First-principles data

* a shorted capacitor of wurtzite Al0.67Sc0.33N (0001) between Ti-ended TiN(111) electrodes, 8 cation planes thick, ordered alloy with zigzag chains of the rarer cation, rock-salt TiN strained to fit the film, abrupt single-domain model, with Mo in place of the metal of the electrode's first plane at its top interface, at the bottom electrode: RPBE on r²SCAN+rVV10 geometries (remark: the same calculation in r2SCAN+rVV10 missed its lab check; the electrode is strained by up to 5.6%; an electrode reconstructed; includes any change in the interface's bonding) change in the electron barrier on polarization switching (pointing away from the electrode minus toward it) -0.95 eV
* shorted metal-ferroelectric-metal structure of Pca2_1 Hf0.5Zr0.5O2(001) with W(111) as top and bottom electrodes, 8 cation planes thick, ordered alloy, bcc W strained to fit the film, abrupt single-domain model, polarization counted from cubic fluorite: LDA on r²SCAN+rVV10 geometries (remark: the same calculation in r2SCAN+rVV10 missed its lab check; the electrode is strained by up to 6.7%; includes any change in the interface's bonding) change in the electron barrier on polarization switching (pointing away from the electrode minus toward it) -0.88 eV